| formula | case | functional | near-Fermi-level density of states (DOS, window half-width ≈ 0.2 eV) [states/eV per atom] | spin polarisation near the Fermi level [%] | maximum local spin moment [μ_B] |
|---|---|---|---|---|---|
| Ir8Fe3 | slab model of the (100) surface, slab thickness ca. 8 Å, Miller indices {510} in the underlying cubic lattice, Co substitution at the outermost Ir positions | HSEsol | 0.539 | 4.46 | 3.560 |